DFT results

C8H16Cl2S2Se (space group C2/c, No. 15) by r2SCAN+rVV10 → first-neighbor distance r(C–H) 1.09 Å, first-neighbor distance r(C–S) 1.82 Å, first-neighbor distance r(Se–Cl) 2.43 Å
Au1 Cl6 Fr2 Tl1 (space group Fm-3m, No. 225) by r2SCAN+rVV10 → first-neighbor distance r(Au–Cl) 2.59 Å, first-neighbor distance r(Tl–Cl) 2.70 Å, first-neighbor distance r(Fr–Cl) 3.74 Å